cyclo[C(CH2CH3)CH2CH2CH2CH2CH2] adsorbed on Ru(10-15) by rev-vdW-DF2 → net Bader charge on the adsorbate -0.10 e, work function change on adsorption (one adsorbate per 1.35 nm²) -0.79 eV, highest harmonic wavenumber of the adsorbate 3011 cm-1